Computed values

SevenNet-0 (machine-learned potential) gives tetragonal BaCo₂As₂ (space group I4/mmm, tetragonal) a mean atomic volume of 20 Å3/atom.
SevenNet-0 (machine-learned potential) gives orthorhombic Mg₃ZnS₃O (space group Amm2, orthorhombic) a mean atomic volume of 17 Å3/atom.